{"formula": "Cl replacing W at the (112)[1-10] STGB in C11b WSi₂", "case": "replacing W at the most compressed boundary site, coverage of one solute atom per 0.82 nm²", "xc": "r²SCAN", "remark": "not checked against measurements; the solute relaxes over 1 Å off that site", "solute segregation energy, referenced to a substitutional site in bulk WSi₂ (negative values favour segregation) [eV]": -1.67}
{"formula": "P occupying W sites at the coincidence-lattice interface of tetragonal WSi₂(110) against Ti-terminated TiN(111)", "case": "one solute atom per 0.71 nm², with TiN strained 1.2% and 0.4% to fit a 4:9 surface-cell match at 0.2° rotation", "xc": "GGA-PBEsol", "remark": "not checked against measurements; an idealized interface, with no sites tried inside the TiN", "solute binding energy at the most stable site relative to a substitutional site in bulk WSi₂, negative if bound [eV]": -3.48}